crystal; symmetry; method; mass density [g/cm^3]; energy of cohesion [eV atom⁻¹]; DOS(EF) [per eV per atom]
In3Ge2; P2/m, no. 10; r²SCAN; 6.29; 2.94; 0.26